First-principles data

At the SevenNet-0 (machine-learned potential) level, Sr2ZrSnO6 in Pm shows a ΔE_f of -2.67 eV per atom.

At the r2SCAN+rVV10 level, tetragonal intermetallic VIr5 in P4/mmm (with the lattice vectors of VPt5) shows a near-Fermi-level density of states (DOS, window half-width ≈ 0.2 eV) of 0.920 states/eV per atom.

According to HISS, orthorhombic intermetallic Mo2CuNi in Pmm2 has a mean atomic volume of 13.0 A^3/atom.

According to r²SCAN, NiY2GeO6 in R-3 has a m_e* of 2.00 m₀.

At the HSE level, tetragonal AgZnPO4 in I-4 ((001)-plane biaxial strain: +1.6%) shows a calculated electronic band gap of 3.78 eV.

According to r²SCAN, trigonal intermetallic PdAuAgSn2 in P3m1 (with the lattice vectors of PdAuCuSn2) has a (ρλ)_c of 21.77 10⁻¹⁶ Ω m².

At the GGA-PBEsol level, orthorhombic intermetallic Y2PdZnAl4 in Amm2 shows a compression modulus of 95 GPa.

According to GGA-PBEsol, monoclinic MgAgSe2O6 in C2/m (ε_[100] = +1.2%, uniaxial) has a mean atomic volume of 14.7 A^3/atom.